compound & symmetry & system & method & remark & result \\
\hline
nitrided SiO$_{2}$/4H-SiC (polar faces) & - & C atom (bonded to 1 C at 1.67 Å and 3 Si at 1.89 to 1.92 Å; 0.0 Å from the defect's centre; at the interface at the Si face (0001) of 4H-SiC) at a C dangling bond (backed by three Si, a C adatom over a second-layer C) (charge +1; at the interface at the Si face (0001) of 4H-SiC) in a stack & r2SCAN ΔSCF on HSE06 geometries & atoms' shifts narrowly missed their lab check; one small model of the interface & core-level C 1s binding-energy shift (relative to the same atom without the defect) 1.64 eV \\
Σ7 (321)[-111] symmetric tilt grain boundary in CsCl-type NiAl & - & - & r²SCAN & - & radius of the largest interstitial hole, to the nearest nucleus 1.91 Å \\
bare Mo(110) & - & reaction Mo(C6H6)2 → C12H11Mo* + H* (by C-H scission) at a full inhibitor layer of bis(dimethylamino)dimethylsilane (bound by SiMe2(NMe2)2 → SiC6H17N2* + ½ H2; 2.0 per nm²), less one molecule per cell,, 1.54 nm² cell & rev-vdW-DF2//r2SCAN+rVV10 & not checked against measurements; a structure isn't fully relaxed; the inhibitors move aside, over an unknown barrier & reaction energy (from the separated reactants to the adsorbed products) -2.75 eV \\
Ag_2 supported on non-terminated Ge(100) with a p(2×2) buckled-dimer structure & - & most stable cluster geometry obtained, surface reaction not included & r2SCAN+rVV10 & this method missed its lab check; may include a change of the surface itself & binding energy per atom against isolated adatoms (positive if bound) 0.23 eV; energy to detach one atom as an isolated adatom 0.47 eV \\
dissociative ionization of gaseous HfF$_{4}$(NH$_{3}$) to HfF$_{4}$⁺ + NH$_{3}$ + 2e⁻ by electron impact & - & - & CCSD(T)//ωB97X-D3(BJ) & not checked against measurements & thermochemical threshold energy at 0 K 15.36 eV \\
otherwise adsorbate-free GaN(10-10) surface & - & reaction C2H5* → H* + C2H4(g) (β-hydride elimination; the group's β H atom goes to a surface Ga atom that is two bonds from its site) at two bonded surface atoms (Ga-C2H5 and N-H), surface supercell of 1.32 nm² & r2SCAN+rVV10 & - & H-Ga distance at the transition state (a bond that the reaction forms) 1.58 Å; C-H distance at the transition state (a bond that the reaction breaks) 2.08 Å; Ga-C distance at the transition state (a bond that the reaction breaks, shorter of two) 2.21 Å; Ga-C distance at the transition state (a bond that the reaction breaks, longer of two) 2.98 Å; lower bound on the transition state's imaginary frequency 229 cm-1 \\
NH$_{2}$/NH-terminated amorphous Si$_{3}$N$_{4}$ (4.3 NH$_{2}$/nm², 4.3 NH/nm²) & - & reaction N-H* + Ru(EtCp)2 → N-Ru(EtCp)* + EtCpH (Ru(EtCp)2 = bis(ethylcyclopentadienyl)ruthenium) at a full inhibitor layer of hexafluoroacetylacetone (enol) (bound by Hhfac + NH2* → C5HO2F6* + NH3; 1.7 per nm²), supercell area 1.16 nm², p$_{gas}$ = 10 Pa & transition-state theory on r2SCAN+rVV10 & not checked against measurements; its edge-sharing tetrahedra may be unusually reactive; one patch of a glass that a learned potential made; the slab has a lower form; with estimated vibrations & log10 of the rate constant of desorption of the gaseous product in s⁻¹ (250 °C) 5.8; log10 of the reaction probability per collision (250 °C) -32.5 \\
dissociation of adsorbed N$_{2}$O into adsorbed N$_{2}$ and O on Rh(111) & - & - & rev-vdW-DF2 & - & N-O distance in the transition state (breaking bond) 1.54 Å; magnitude of the transition state's imaginary frequency (rigid slab) 514 cm-1; net Bader charge on the adsorbate in the transition state -0.69 e; zero-point correction to the forward barrier -0.05 eV \\
Ru(0001)-(2×2) with 0.25 ML of O in hcp sites & - & O atom (bonded to H and C, and to Ru of the surface; donating an H bond to O) of intact adsorbed BuOH, at a coverage of 0.99/nm² & r2SCAN ΔSCF on r2SCAN+rVV10 geometries & not checked against measurements & core-level O 1s binding-energy shift (relative to O bonded to H and C in gaseous BuOH, after adding the adsorbate-free surface's work function) -0.56 eV; initial-state part of the O 1s shift (relative to O bonded to H and C in gaseous BuOH, after adding the adsorbate-free surface's work function) 2.40 eV; final-state (screening) part of the O 1s shift (relative to O bonded to H and C in gaseous BuOH, after adding the adsorbate-free surface's work function) -2.96 eV \\
the gas-phase reaction W(OMe)5 → WH(OMe)4 + HCHO & - & - & ωB97M-V//PBE0-D3(BJ) & not checked against measurements & reaction enthalpy at 298 K 193.1 kJ/mol; Gibbs energy of reaction at 298 K and 1 bar 145 kJ/mol; Gibbs energy of reaction at 500 K and 1 bar 111 kJ/mol; Gibbs energy of reaction at 700 K and 1 bar 77 kJ/mol \\
insertion PtCl₂(CO)₂(g) + SiH₂(g) → Pt(SiH₂Cl)Cl(CO)₂(g) & - & - & ωB97X-D3(BJ) & - & Pt-Cl distance (reacting bond in the first reactant) 2.28 Å; Pt-Cl Mayer bond order (reacting bond in the first reactant) 0.81; Hirshfeld charge on the Pt in the first reactant 0.33 e \\
amorphous indium-zinc oxide (1:1 In:Zn) & - & O atom (bonded to 4 In; 3.81 Å from the defect) at an O vacancy holding one H (charge +1; as H on metal; the missing O was bonded to 3 In and 1 Zn; nearest metals Zn at 2.0 Å, In at 2.2 Å, In at 2.2 Å, In at 2.7 Å and Zn at 3.3 Å) & r²SCAN & not checked against measurements; a learned potential made the glass; without the cell's charged background, about 0.2 eV higher per unit of positive charge; with the core hole its sign may differ & initial-state O 1s binding-energy shift (relative to its element's mean in the defect-free film) -0.04 eV; initial-state O 1s binding-energy shift (relative to the same atom without the defect) 0.12 eV \\
dried amorphous SiO2, with strained, exposed Si and 1.4 free OH per nm² & - & C atom (bonded to 3 H and N; one of 3 alike) of intact adsorbed NMe3, coverage 0.69 per nm² & PBEsol ΔSCF on r2SCAN+rVV10 geometries & its lab check passed, but had no case like this; one small patch, and a learned potential made the glass; the surface is metastable, as it has a lower form & core-level C 1s binding energy (from the vacuum level of the adsorbate-free surface, calibrated to one measured line) 292.30 eV \\
gas-phase reaction VEt4 → VHEt3 + C2H4 & - & - & r2SCAN-D4//PBE0-D3(BJ) & not checked against measurements & reaction enthalpy at 298 K 141.6 kJ/mol \\
Si$_{0.5}$Ge$_{0.5}$(100)-(2×1) surface, each dimer atom capped by one H & - & etch step (*Ge)2(*SiH)GeH + HF(g) + H2O(g) → (*Ge)2(*SiH)GeF + H2(g) + H2O(g) (HF replacing H, with H2O as the proton's relay), cell area 1.22 nm² & r2SCAN+rVV10 & not checked against measurements; one random arrangement of the alloy & co-adsorption energy of both molecules before reaction (negative if bound) -0.80 eV; reaction energy (from the separated reactants to the separated products) -0.39 eV; reaction energy (from the separated reactants to the adsorbed products, before desorption) -0.88 eV; desorption energy of both gaseous products 0.50 eV \\
RuZrSi & #189 & structure optimized with r2SCAN & r2SCAN + SOC + Boltzmann transport with a constant mean free path & the same calculation in r2SCAN missed its lab check; so anisotropic that a polycrystal's value can lie far from the mean & ordinary weak-field Hall coefficient at 295 K (negative if electron-like) (field along a) -3.42 ×10⁻¹⁰ m³/C; ordinary weak-field Hall coefficient at 295 K (negative if electron-like) (field along c) -2.73 ×10⁻¹⁰ m³/C; ordinary weak-field Hall coefficient at 295 K (negative if electron-like) (averaged over directions) -3.19 ×10⁻¹⁰ m³/C \\
low-density a-InGaZnO$_{4}$ model with ρ = 5.24 g·cm⁻³ & - & O atom (neighbours Ga at 1.94 Å (which has 5 O), Zn at 1.97 Å (4 O), Zn at 2.09 Å (4 O), In at 2.16 Å (5 O)), quenched sample no. 1, free of defects, convolved with a 1 eV broadening function, energies calibrated on the observed peak of ZnO & r2SCAN with half a core hole & not checked against measurements; a learned potential made the glass & peak cross-section of the O K-edge absorption (1st of 3 peaks) 1.23 Mb; peak cross-section of the O K-edge absorption (2nd of 3 peaks) 0.85 Mb; peak cross-section of the O K-edge absorption (3rd of 3 peaks) 1.12 Mb \\
a 4-atom Pd cluster on hydroxylated α-Al2O3(0001), with 15.3 bridging OH per nm² & - & lowest form found, unreacted with the surface & r2SCAN+rVV10 & this method missed its lab check; a much lower form may have been missed; this method wrongly makes the bulk metal magnetic & energy per atom relative to the bulk metal 1.99 eV \\
Ag & Fm-3m & - & HSE06 & not checked against measurements & Fermi surface area summed over both spins 35.8 Å⁻²; mean Fermi velocity 16.8 ×10⁵ m/s; density of states at the Fermi level 0.233 states/(eV atom) \\
Br in place of one Si atom 4.1 Å below the Si-terminated NbSi2(10-12) surface & - & - & rev-vdW-DF2 & this method missed its lab check on pure metals & substitution energy (Br taken from gaseous HBr minus ½ H2, Si returned to solid Si) 2.67 eV \\
bare (111) face of copper & - & reaction Hf(OtBu)4 → Hf(OtBu)3* + OtBu* (Hf(OtBu)4 = tetrakis(tert-butoxo)hafnium) at a full inhibitor layer of aniline (bound by aniline → C6H6N* + ½ H2; 5.4 per nm²), less one molecule per cell,, supercell area 1.48 nm², p$_{gas}$ = 10 Pa & transition-state theory on r2SCAN+rVV10 & not checked against measurements; a surface atom is drawn up, over an unknown barrier; from a constrained structure, not a true saddle; the inhibitors move aside, over an unknown barrier; with estimated vibrations & log10 of the prefactor of the reaction from the adsorbed state in s⁻¹ (250 °C) 12.7; log10 of the rate constant of the reaction from the adsorbed state in s⁻¹ (250 °C) -28.0 \\
baddeleyite-type HfO$_{2}$ & - & C in an interstitial position (C$_{i}$), μ$_{tot}$(q = +3) = 1 μB, μ$_{tot}$(q = +2) = 0 μB, q = +2 in a metastable atomic configuration & r2SCAN + one-dimensional multiphonon theory with HSE06 coupling & one charge is never the lowest (negative U); other routes probably dominate; such values missed their lab check badly, and real capture can be far faster & direct multiphonon capture cross-section at 300 K (electron capture at charge +3) 3.8e-16 cm² \\
gaseous WH2F2⁻ & - & quartet, anion of: difluorodihydridotungsten & ωB97X-D3(BJ) & a ground state's spin is unsure & zero-point energy 0.404 eV; lowest harmonic wavenumber 106 cm-1; highest harmonic wavenumber 1806 cm-1 \\
dissociation of adsorbed Pt(CH$_{2}$CHCH$_{2}$) into adsorbed Pt(CH$_{2}$CHCH) and an adsorbed H atom on Si-terminated PtSi(011) (axes b < a < c) & - & - & RPBE//rev-vdW-DF2 & this method puts whole depositions too far uphill & reaction energy (each species adsorbed separately) -0.04 eV \\
amorphous indium-gallium oxide (1:1 In:Ga) & - & O atom (bonded to 2 In and 2 Ga; to 1 In and 2 Ga without the defect; 2.35 Å from the defect) at interstitial H (charge -1; as H on metal; nearest metals Ga at 1.7 Å, In at 2.0 Å, Ga at 3.3 Å, In at 3.3 Å and In at 3.4 Å) & r²SCAN & not checked against measurements; a learned potential made the glass; usually not the lowest form at this charge; without the cell's charged background, about 0.2 eV higher per unit of positive charge; with the core hole its sign may differ & initial-state O 1s binding-energy shift (relative to its element's mean in the defect-free film) 0.11 eV; initial-state O 1s binding-energy shift (relative to the same atom without the defect) -0.38 eV \\
VSi$_{2}$ & #180 & F in an interstitial position (F$_{i}$) & RPBE & not checked against measurements & formation energy relative to that of F's most stable site (extreme V-rich limit, where a native defect costs no energy) 1.59 eV; formation energy relative to that of F's most stable site (extreme Si-rich limit, where a native defect costs no energy) 2.60 eV; formation energy relative to that of F's most stable site (chemical potentials midway between their two extremes) 0.98 eV \\
diamond cubic Si & - & substitutional Rh dopant (RhSi), charge 0, spin 1/2, about C3v symmetry, nucleus: Si with 4 Si at 2.34 to 2.35 Å, 2.34 Å from the atom with the most spin, mean of 3 alike & PBEsol on HSE06 geometries & sensitive to the k-mesh & net spin on the atom (in its Voronoi cell) 0.016 electrons \\
planar-constrained hexagonal h-Al$_{0.83}$Sc$_{0.17}$N with 16.7% of the cations replaced by Lu & - & fully relaxed, single Al$_{32}$Sc$_{8}$Lu$_{8}$N$_{48}$ SQS & HSE06 on r2SCAN+rVV10 geometries & this method missed its lab check & calculated band gap (counting any defect levels) 2.80 eV \\
oxygen vacancy in TiN(001)/m-HfO$_{2}$(010)/TiN(001) stack (+7.5 O/nm²) & - & 3-fold Hf-coordinated site in m-HfO$_{2}$, 4.1 Å from the electrode's outermost plane at interface 1, 9.4×10¹³ cm⁻² & LAK & one site in one model; the defect moves or rebonds away from this site; includes another atom's leaving its site; only metastable here; includes a wider rearrangement of the stack; not checked against measurements & formation energy at the electrode's Fermi level (against O2 molecules) 1.87 eV; scavenging energy to move this site's O into the electrode (negative if favourable) (on an inner site of the electrode's N, which is pushed towards the interface or into it) 1.30 eV; scavenging energy to move this site's O into the electrode (negative if favourable) (in a vacancy of N that the electrode already has) -3.31 eV; energy to move this site's O to the nearer interface (negative if favourable) -0.38 eV \\
the gas-phase reaction PH2(NEtMe) → PH2 + NEtMe & - & - & PBE0-D3(BJ) & not checked against measurements & bond dissociation enthalpy at 298 K 263.1 kJ/mol; reaction entropy at 298 K and 1 bar 177 J/(mol K) \\
amorphous Ga-Zn oxide (Ga:Zn = 5:1) & - & Ga atom (bonded to 4 O; 3.76 Å from the defect) at interstitial H (charge +1; as a hydroxyl; nearest metals Ga at 2.4 Å, Zn at 2.4 Å, Ga at 2.6 Å, Ga at 3.1 Å and Ga at 3.2 Å) & r²SCAN & such values missed their lab check; a learned potential made the glass & quadrupole coupling C_Q of ⁷¹Ga 22.4 MHz; field-gradient asymmetry η 0.79 \\
IrAl & Pm-3m & free-standing 1.21 nm diameter [110] nanowire, 36 atoms per repeat, as Al18Ir18 & r²SCAN & - & share of the bulk's bonds lost in the ideal cut (bonds of up to 3.11 Å) 22 %; share of undercoordinated atoms in the ideal cut 67 % \\